At the r2SCAN+rVV10 level, an otherwise bare anatase TiO2(001) slab carrying 0.8 adsorbed HBr per nm² (A = 1.28 nm² per surface cell) (remark: a rebuilt layer, which a real surface needn't reach; from a provisional projection; the starting surface has a lower form) shows a pre-modification mean ICOHP of the back bonds to Ti that survive, at surface O that becomes bonded to 1 added H of -2.69 eV and a bond-averaged ICOHP for intact back bonds from surface O with 1 added H to neighboring Ti, after modification of -6.48 eV.